Simulation summary

Task: estimate the HSE06 result for the carbon interstitial (C_i) in the vicinity of the Al$_{2}$O$_{3}$–4H-SiC(0001) interface (Al$_{2}$O$_{3}$/4H-SiC interface #1 (Si-face, (0001)), 1.1 Å on the amorphous Al$_{2}$O$_{3}$ side, neighbours 1 Al + 2 O for q = +2 and 3 Al + 1 O for q = -2) (remark: one site in one model; includes a wider rearrangement of the stack; this method missed its lab check).
Answer: effective Hubbard correlation energy U of the defect at charge +1 0.23 eV

Task: estimate the LDA result for zincblende ZnO with 2.08% of the anion sites occupied by Se (no applied stress or strain, modeled with a Zn$_{48}$O$_{47}$Se cell) (remark: the same calculation in HSE06 missed its lab check).
Answer: computed bandgap energy (counting any defect levels) 0.63 eV

Task: estimate the RPBE//r2SCAN+rVV10 result for the reaction 1/2 H2(g) → H(surface) on H-covered Ag(111) at a coverage of 20.8 H atoms/nm², starting from the clean surface (0.86 nm² surface cell) (remark: r2SCAN+rVV10 missed its lab check; a rebuilt layer, which a real surface needn't reach).
Answer: integral reaction energy at this coverage, averaged from zero coverage 0.48 eV and mean energy change of the reaction on going from 13.9 nm⁻² to this coverage 0.56 eV

Q: What does CCSD(T)//ωB97X-D3(BJ) give for gas-phase ligand exchange between Ga(CH$_{3}$)$_{3}$ and GeH$_{4}$ to form GaH(CH$_{3}$)$_{2}$ and GeH$_{3}$CH$_{3}$ (remark: not checked against measurements; its basis overbinds saddles with such heavy atoms, so the barrier is probably too low)?
A: The Δ‡H at 298 K (singlet PES, referenced to separated reactants) is 131.2 kJ/mol.

Task: estimate the r2SCAN molecular dynamics result for a knocked-on arsenic atom in aluminum arsenide in F$\bar{4}$3m, #216 (PKA coordinated by 4 Al, 144-atom supercell, 0 K, recoil direction [0.17 -1 0.01], 48° from the direction to a bonded neighbor, impact parameter 1.6 Å with the Al atom 4.4 Å ahead).
Answer: maximum excursion d$_{max}$ of the primary knock-on atom (PKA) following a recoil of 6.91 eV 1.64 Å, maximum excursion d$_{max}$ of the primary knock-on atom (PKA) following a recoil of 8.29 eV 1.92 Å, maximum excursion d$_{max}$ of the primary knock-on atom (PKA) following a recoil of 9.95 eV 2.45 Å, maximum excursion d$_{max}$ of the primary knock-on atom (PKA) following a recoil of 11.9 eV 3.08 Å, maximum excursion d$_{max}$ of the primary knock-on atom (PKA) following a recoil of 14.3 eV 3.71 Å and maximum excursion d$_{max}$ of the primary knock-on atom (PKA) following a recoil of 15.7 eV 4.63 Å

Task: estimate the DLPNO-CCSD(T)/CBS//B3LYP-D4 plus ωB97M-V/SMD solvation result for the aqueous cleavage of the Ge-F bond of Ge(OH)3-F by F⁻ (3 further explicit waters, etchant at 1 mol/L, associative path) (remark: this method missed its lab check).
Answer: free energy of activation ΔG$_{act}$ (25 °C, max. rise from reactants or any prior minimum) 30.7 kJ/mol and log₁₀(k$_{TST}$/s⁻¹) per bond (25 °C, [etchant] = 1 M) 7.4

Q: What does BEEF-vdW on rev-vdW-DF2 geometries give for an ordered monolayer of the phosphonic acid C7H9O3P (R-PO(OH)2 → RPO3H* + H*, R = benzyl, H* on a surface anion) on bare α-Al$_{2}$O$_{3}$(0001) slab (remark: this kind of calculation missed its lab check; at one density or more, protons moved, so the layer isn't quite the equation's product; at one density or more, the molecules pull a cation off the surface, and may etch it; at one density or more, includes a rearrangement of the surface)?
A: The most favourable monolayer density in terms of energy per molecule (of 2.56, 3.41 and 5.11) is 2.56 molecules/nm².

Task: estimate the PBE0-D3(BJ)/SMD//B3LYP-D4 with no outer waters result for the aqueous conversion of [Ga(C7H6N2)(OH)(H2O)4]²⁺ (octahedral, singlet, ligand bound by 1 ring N, protonated at ring N) to [Ga(C7H6N2)(OH)(H2O)3]²⁺ (trigonal bipyramidal, singlet, ligand bound by 1 ring N, protonated at ring N) (balanced by liquid water; ligand, in any protonation state: benzimidazole) (remark: not checked against measurements).
Answer: ΔG° at 25 °C 4.5 kJ/mol

Task: estimate the RPBE//r2SCAN+rVV10 result for the reaction La(SCH3)2* + F* → La vacancy + LaF(SCH3)2(g) at a top La atom (originally bonded to 9 F) on LaF$_{3}$ (0001) (1.33 nm² surface cell) (remark: not checked against measurements).
Answer: desorption energy (E$_{des}$) of the etch product 3.01 eV

Q: What does LAK on r2SCAN geometries give for an In atom (bonded to 6 O at 2.10 to 2.30 Å) in amorphous In-Ga-Zn oxide (In:Ga:Zn = 2:3:1) (defect-free, quenched sample 5) (remark: such values missed their lab check, which had only other elements; a learned potential made the glass)?
A: The nuclear quadrupole interaction constant C_Q(¹¹⁵In) is 222 MHz.

Task: estimate the rev-vdW-DF2 result for AlH(CH$_{3}$)$_{2}$Cl* → AlH(CH$_{3}$)$_{2}$* + Cl* on Al/Cu-terminated η2-CuAl(001) (axes b < c < a) (remark: this method puts whole depositions too far uphill).
Answer: ΔE of reaction with adsorbates at infinite separation -0.04 eV

Q: What does LDA give for polar o-Hf$_{0.5}$Zr$_{0.5}$O$_{2}$ co-doped on the cation sublattice with Sc (9.38%) and P (9.38%) (σ = 0, Hf$_{13}$Zr$_{13}$Sc$_{3}$P$_{3}$O$_{64}$ SQS (one configuration), monodomain, direction 1 = longest axis, direction 3 = +P defined from the fluorite structure) (remark: not checked against measurements)?
A: The stiffness coefficient C44 is 71 GPa, the stiffness coefficient C55 is 56 GPa and the stiffness coefficient C66 is 85 GPa.